DFT results

crystal & system & theory & remark & E_rel (rutile reference) [meV per formula unit] \\
\hline
α-PbO2-type TiO2 with 4 Sc for Ti and 2 O vacancies in 8 formula units & lowest-energy config. found, stress σ = 0 & GGA-PBEsol & the same calculation in r2SCAN+rVV10 missed its lab check; the rutile cell is probably only metastable; the α-PbO2-type cell is probably only metastable; these methods wrongly put other TiO2 phases below rutile; the α-PbO2-type cell's phonons weren't tested & -185.8 \\
α-PbO2-type (TiO2)_8 cell with 6 Ti → Ge & single quasi-random supercell, zero stress & HSE06 on r²SCAN+rVV10 geometries & the same calculation in r2SCAN+rVV10 missed its lab check; these methods wrongly put other TiO2 phases below rutile; the α-PbO2-type cell's phonons weren't tested & 47.4 \\